Simulation summary

- (100) InAlO₃ surface [#12], 18.9 Å film: PBE (remark: doubtful: it includes the strain energy of another functional's geometry) surface energy 0.37 J/m2
- Mg4STe3 [P3m1], neutral H interstitial, 32-atom cell: PBE net spin magnetic moment per cell 1 μB, largest atomic spin magnetic moment 0.318 μB
- W4Mo, (100) film, about 13 Å thick ({211} on the underlying cubic axes), with Ru for the outermost W: PBEsol average nearest-neighbor distance 2.598 Å, out-of-plane distance between the outermost atoms 10.88 Å, distance from a substituted site to the nearest host atom in the film 2.510 Å
- NiPtAg6Cu8 [Pm]: SevenNet-l3i5 (machine-learned potential) bulk modulus 124 GPa
- SnScSbS₄ [#22]: PET-MAD-S 1.6 (machine-learned potential) volume per atom 23.4 Å³ per atom
- B2 iron rhodium, Mn-for-Fe substitution, 12.5% Mn: PBE degree of spin polarisation around EF -53.47 %, net spin magnetic moment per cell 34.78 μB, largest atomic spin magnetic moment 3.743 μB
- Al₄NiAg₃ [#166]: EAM (force field) (remark: doubtful: it relaxed to a cell whose proportions differ from the given one's by over 8%) G_Hill 39.07 GPa, Hill Young's modulus EH 105.9 GPa, C11 186.1 GPa, C12 96.61 GPa, C13 86.83 GPa, C33 183.1 GPa
- wurtzite InSb [P63mc], (10-10) surface, 15.9 Å film: WC (remark: doubtful: it includes the strain energy of another functional's geometry) surface energy 0.41 J/m2
- Li2TaNbO6 [R3], Ti substituting for Nb, 1 in 4: r²SCAN net spin magnetic moment per cell 1 μB, largest atomic spin magnetic moment 0.120 μB
- TiMo, (001)-cut slab, about 10 Å thick ({211} on the underlying cubic axes): PBE N(E) within ~0.2 eV of EF 1.344 states/eV per atom
- TiRu₂GeO₈ [#71]: PBEsol (remark: doubtful) E_mix (ref. TiRu₃O₈ and TiGe₃O₈, both Immm) 65.56 meV/atom
- potassium fluorotitanate (K₂TiF₆) [#164]: HSE06 calculated largest energy gap near the Fermi level 6.914 eV, calculated ε(lowest unoccupied) − ε(highest occupied) 6.914 eV